According to r²SCAN+rVV10, a C atom (in a molecule with no bond to the surface; bonded to H, O and C) of intact adsorbed benzaldehyde on a-SiO2 functionalized with OH at 4.1 groups/nm² (coverage 0.69 per nm²) (remark: one small patch, and a learned potential made the glass; the surface is metastable, as it has a lower form; at best metastable, as a reacted form is lower) has a bond length C-H of 1.10 Å, a bond length C-O of 1.23 Å, a bond length C-C of 1.44 Å and a height above the adsorbate-free surface's top heavy atom of -0.5 Å.

At the r²SCAN+rVV10 level, a C atom (bonded to H and 2 C; one of 5 alike) of intact adsorbed aniline on amorphous Al2O3 with 7.2 F atoms/nm² (coverage 0.90 per nm²) (remark: one small patch, and a learned potential made the glass; the surface is metastable, as it has a lower form; a bond of the surface opens) shows a bond length C-H of 1.08 Å, a bond length C-C of 1.39 Å and a height above the adsorbate-free surface's top heavy atom of 1.0 Å.

According to r²SCAN+rVV10, a C atom (in C4H10AlO; bonded to 3 H and C; one of 2 alike) of reacted AlMe2(OiPr) (split into C4H10AlO (on Ru) and CH4 (with H from the slab, with no bond to the surface)) on Ru(0001), with a full layer of H in fcc hollows (coverage 0.99 per nm²) (remark: other products may be lower) has a bond length C-H of 1.09 Å, a bond length C-C of 1.52 Å and a height above the adsorbate-free surface's top heavy atom of 4.2 Å.